Simulation summary

Compound  System  Theory  Remark  Energy change on moving the solute from its most stable bulk Mo site to the most stable segregation site (negative if bound) [eV]
Cu-doped Σ7 (321)[1̄11] symmetric tilt grain boundary of bcc Mo  1.08 solute atoms/nm²  r2SCAN  this method missed its lab check  -1.02